Mg4La2AuAg (Amm2), Al substituting for Mg (next to 2 Ag, 1 Au, 5 La and 4 Mg), 1 in 16 by DFT-r2SCAN -> cell length a 8.075 Å, unit cell dimension b 4.644 Å, cell length c 10.54 Å, average bond length at the dopant site (12 nearest neighbors) 3.235 Å, relative variation of the volume per atom -1.100 %
monoclinic ordered MgSe₀.₅S₂.₅ (C2/c) by DFT-r2SCAN -> mean Se–neighbor distance (6 nearest neighbors) 2.635 Å
Ti2Bi (I4/mmm), (100) surface, 8.1 Å film by BEEF-vdW (remark: doubtful: it includes the strain energy of another functional's geometry) -> specific surface energy 1.24 J/m^2
tetragonal SnAl₂Te (I-42d) by BEEF-vdW -> CBM effective mass 0.07 m₀
monoclinic PdMnO₄ (C2/m), nanosheet, number of layers: 2 by HISS (remark: not the ground state) -> magnetic moment 0.50 μB/atom
Y3RhGa3Si2 (P-62m) by DFT-PBEsol -> atomic volume 18.6 Å3/atom
CdI2, Ag substituting for Cd in a sheet, 1 in 12 by DFT-r2SCAN -> vacuum work function 6.28 eV
tetragonal PtRuW₂ (I4/mmm) by PET-OMat-S (machine-learned potential) -> Hill-averaged shear modulus G_H 156.2 GPa, isotropic Young's modulus in the Voigt–Reuss–Hill (VRH) scheme 399.1 GPa, single-crystal elastic constant C11 414.5 GPa, single-crystal elastic constant C12 279.1 GPa, single-crystal elastic constant C13 195.6 GPa, single-crystal elastic constant C33 519.1 GPa